{"compound": "Pt2S2SeTe", "space_group": "P2/m", "system": "neutral Te vacancy, 24-atom cell", "method": "DFT-HSE06", "near-Fermi-level density of states (DOS, window half-width ≈ 0.4 eV) [states/eV per atom]": 0.169}
{"compound": "IrPt", "space_group": "P4/nmm", "system": "Cu substituting for Ir, 1 in 16", "method": "DFT-PBEsol", "remark": "doubtful: the average over energy may be far from the value at the Fermi level itself, and can even change the other way", "near-Fermi-level density of states (DOS, window half-width ≈ 0.4 eV) [states/eV per atom]": 1.107}
{"compound": "TiGaAl", "space_group": "I41/amd", "system": "Nb substituting for Ti, 1 in 8", "method": "DFT-HSE06", "near-Fermi-level density of states (DOS, window half-width ≈ 0.4 eV) [states/eV per atom]": 0.347}
{"compound": "Y8PtP3Te4", "space_group": "R-3m", "system": "Cl substituting for Te (site 1 of 2), 25% Cl", "method": "vdW-DF3-opt1", "near-Fermi-level density of states (DOS, window half-width ≈ 0.4 eV) [states/eV per atom]": 0.566}
{"compound": "SrCu2O3", "space_group": "Cmmm", "system": "H substituting for O (6-fold site), 1 in 18", "method": "DFT-PBEsol", "near-Fermi-level density of states (DOS, window half-width ≈ 0.4 eV) [states/eV per atom]": 0.296}
{"compound": "rhombohedral Pd20Te7", "space_group": "R-3", "method": "DFT-r2SCAN", "near-Fermi-level density of states (DOS, window half-width ≈ 0.4 eV) [states/eV per atom]": 0.432}
{"compound": "rhombohedral La4MgIn3", "space_group": "R-3m", "method": "DFT-HSE06", "near-Fermi-level density of states (DOS, window half-width ≈ 0.4 eV) [states/eV per atom]": 0.564}
{"compound": "tetragonal RhIn5", "space_group": "I4/mcm", "system": "neutral vacancy on the In sublattice (9-fold site), 24 atoms per supercell", "method": "DFT-PBEsol", "near-Fermi-level density of states (DOS, window half-width ≈ 0.4 eV) [states/eV per atom]": 0.397}
{"compound": "monoclinic Nb6CP2", "space_group": "C2/m", "system": "Ti dopant on a Nb site (14-fold site), on 1 of 18 sublattice sites", "method": "DFT-PBEsol", "near-Fermi-level density of states (DOS, window half-width ≈ 0.4 eV) [states/eV per atom]": 0.455}
{"compound": "BaNi3Zn2", "space_group": "P6/mmm", "system": "neutral Ni-on-Zn antisite, 36-atom cell", "method": "DFT-r2SCAN", "near-Fermi-level density of states (DOS, window half-width ≈ 0.4 eV) [states/eV per atom]": 0.561}
{"compound": "rhombohedral Hf3ZrC2", "space_group": "R-3m", "system": "vanadium dopant on a Hf site, on 1 of 12 sublattice sites", "method": "DFT-HSE06", "near-Fermi-level density of states (DOS, window half-width ≈ 0.4 eV) [states/eV per atom]": 0.445}
{"compound": "trigonal Rb2LiVBr6", "space_group": "P-3m1", "method": "DFT-PBEsol", "near-Fermi-level density of states (DOS, window half-width ≈ 0.4 eV) [states/eV per atom]": 0.394, "spin polarization near the Fermi level [%]": 100, "maximum local spin moment [Bohr magnetons]": 1.865}
{"compound": "tetragonal BaMg2Sn2", "space_group": "P4/nmm", "method": "DFT-HSE06", "near-Fermi-level density of states (DOS, window half-width ≈ 0.4 eV) [states/eV per atom]": 0.190}
{"compound": "MnRh2In", "space_group": "Fm-3m", "system": "Pb substituting for In, 1 in 8", "method": "DFT-PBEsol", "remark": "not the ground state", "near-Fermi-level density of states (DOS, window half-width ≈ 0.4 eV) [states/eV per atom]": 0.631, "spin polarization near the Fermi level [%]": 63.08, "maximum local spin moment [Bohr magnetons]": 3.689}
{"compound": "TiRh3", "space_group": "Pm-3m", "system": "Sb substituting for Rh, 1 in 24", "method": "r2SCAN+SOC", "near-Fermi-level density of states (DOS, window half-width ≈ 0.4 eV) [states/eV per atom]": 0.729}
{"compound": "tetragonal La2AuGe", "space_group": "P4/mmm", "system": "neutral interstitial Au, 32 atoms per supercell", "method": "DFT-r2SCAN", "near-Fermi-level density of states (DOS, window half-width ≈ 0.4 eV) [states/eV per atom]": 0.723}
{"compound": "orthorhombic Ti4CoIr3", "space_group": "Cmmm", "method": "DFT-PBEsol", "near-Fermi-level density of states (DOS, window half-width ≈ 0.4 eV) [states/eV per atom]": 0.940, "spin polarization near the Fermi level [%]": 5.45, "maximum local spin moment [Bohr magnetons]": 0.992, "TiIr–TiCo mixing energy (P4/mmm endmembers as reference) [meV per atom]": 1.568}
{"compound": "cubic Ti3Ga2O", "space_group": "P4_132", "method": "rev-vdW-DF2", "near-Fermi-level density of states (DOS, window half-width ≈ 0.4 eV) [states/eV per atom]": 0.493}
{"compound": "cubic Ti2WNi", "space_group": "Fm-3m", "system": "neutral vacancy on the Ti sublattice, 32 atoms per supercell", "method": "r2SCAN+rVV10", "near-Fermi-level density of states (DOS, window half-width ≈ 0.4 eV) [states/eV per atom]": 0.790}
{"compound": "orthorhombic W2C3", "space_group": "Imm2", "method": "revTPSS", "near-Fermi-level density of states (DOS, window half-width ≈ 0.4 eV) [states/eV per atom]": 0.359}
{"compound": "hexagonal La2PtAs2", "space_group": "P6_3/mmc", "method": "DFT-r2SCAN", "near-Fermi-level density of states (DOS, window half-width ≈ 0.4 eV) [states/eV per atom]": 0.209}
{"compound": "TiFe2Al", "space_group": "P4/mmm", "method": "SOGGA11", "near-Fermi-level density of states (DOS, window half-width ≈ 0.4 eV) [states/eV per atom]": 1.064, "spin polarization near the Fermi level [%]": -28.67, "maximum local spin moment [Bohr magnetons]": 0.359}
{"compound": "MgTi4O8", "space_group": "I-4m2", "system": "neutral Ti interstitial, 26-atom cell", "method": "TM", "remark": "doubtful: the average over energy may be far from the value at the Fermi level itself, and can even change the other way", "near-Fermi-level density of states (DOS, window half-width ≈ 0.4 eV) [states/eV per atom]": 0.402}
{"compound": "monoclinic Y5Ga3Ge", "space_group": "Cm", "method": "DFT-HSE06", "near-Fermi-level density of states (DOS, window half-width ≈ 0.4 eV) [states/eV per atom]": 0.541, "Y5Ga4–Y5Ge4 mixing energy (C2/m endmembers as reference) [meV per atom]": -7.906}